When Hf2BeB3 (P63/mmc) is calculated with DFT-r2SCAN, the B0 is 222 GPa. We ran DFT-r2SCAN on Ni3CuAl2 (P-3m1) and found that its B0 is 183 GPa. When Ba2ZnAs2 (Ibam) is calculated with DFT-r2SCAN, the B0 is 41 GPa. When LuTi2B6 (P6/mmm) is calculated with DFT-r2SCAN, the B0 is 231 GPa. We ran DFT-PBE on Eu2NbMoN4 (P2/m) and found that its B0 is 202 GPa. We ran DFT-r2SCAN on MgTiRh6B (F-43m) (no spin) and found that its B0 is 226 GPa. When SmNi4Ge (Cmmm) is calculated with DFT-PBE, the B0 is 142 GPa. We ran DFT-r2SCAN on BaAgSi (Immm) and found that its B0 is 45 GPa.